Computed values

NaMgAs (sodium magnesium arsenide) (P4/nmm)
functional: HSE06
calculated Eg (direct): 1.86 eV
calculated Eg^SOC: 1.76 eV

MgZn2Te3 (magnesium zinc telluride) (Cc)
functional: HSE06
calculated Eg (direct): 2.59 eV

BaCaTi2O6 (Amm2)
functional: HSE06
calculated Eg (direct): 4.28 eV

BaSrSiS4 (Pnma)
functional: HSE06
calculated Eg (direct): 3.94 eV
calculated Eg^SOC: 3.94 eV

NaBa3VO6 (R-3c)
functional: HSE06
calculated Eg (direct): 3.35 eV
calculated Eg^SOC: 3.35 eV

NaInTe2 (sodium indium telluride) (I4/mcm)
functional: HSE06
calculated Eg (direct): 1.59 eV
calculated Eg^SOC: 1.30 eV
ρ: 5.16 g/cm3
energy relative to the most stable decomposition products: 20 meV atom⁻¹

Ba3W2O9 (barium tungsten oxide) (R-3c)
functional: HSE06
calculated Eg (direct): 5.08 eV
calculated Eg^SOC: 4.98 eV

CaAl4O7 (C2/c)
functional: HSE06
calculated Eg (direct): 5.83 eV

InAlO3 (indium aluminum oxide) (P63/mmc)
functional: HSE06
calculated Eg (direct): 4.39 eV
calculated Eg^SOC: 4.06 eV

Ba3In2(PO4)4 (P21/c)
functional: HSE06
calculated Eg (direct): 5.86 eV
calculated Eg^SOC: 5.86 eV
ρ: 4.68 g/cm3
energy relative to the most stable decomposition products: -19 meV atom⁻¹

K3TmV2O8 (P-3m1)
functional: HSE06
remark: 4f levels left out
calculated Eg (direct): 5.09 eV

Ra2ZrS4 (radium zirconium sulfide) (I4/mmm)
functional: HSE06
calculated Eg (direct): 1.60 eV
calculated Eg^SOC: 1.52 eV